Computed values

[r2SCAN+rVV10] KSbTe in Cmme: atomic volume = 37.0 Å³/atom